Calculated properties

r2SCAN+rVV10 run on otherwise adsorbate-free Si(001)-(2×1), reaction H* + H* → H2(g) (recombinative desorption) at the two atoms of one dimer (Si-H and Si-H), 2.36 nm² cell (remark: not checked against measurements) finished: net reaction energy to the desorbed, separated products = 2.10 eV, reaction energy with products still adsorbed = 2.04 eV, E_des of the gaseous product = 0.06 eV